Simulation summary

Task: estimate the ωB97M-V/SMD//B3LYP-D4 with no outer waters result for a molecule of HNO₂ in an aqueous environment (singlet, protonated at O; ligand, in any protonation state: nitrite).
Answer: HOMO energy -10.624 eV, LUMO energy (may be a diffuse state) 0.351 eV, continuum solvation energy -12.7 kJ/mol and dipole moment 3.28 D